1. GaN, As-H pair (As_N–H_i), charge 0, spin 1/2, about Cs symmetry, nucleus: Ga with 1 H at 1.82 Å and 3 N at 1.96 to 1.97 Å, with the most spin: HSE06 hybrid DFT (remark: this charge is never the stable one; the isotropic part lacks core polarization) ⁶⁹Ga isotropic hyperfine coupling 2355 MHz, Ga-69 dipolar hyperfine constant A_dip (A∥ = A_iso + 2A_dip) 100 MHz
2. 4H-SiC, Pd incorporated on the C sublattice, 4H polytype, hexagonal (h) C site, neutral: r2SCAN meta-GGA on-site IFC of Pd (softest axis) 14.3 eV/Å², intermediate principal value of the onsite force-constant tensor Φii of the palladium atom 15.3 eV/Å², on-site force constant of Pd along the stiffest direction 23.7 eV/Å²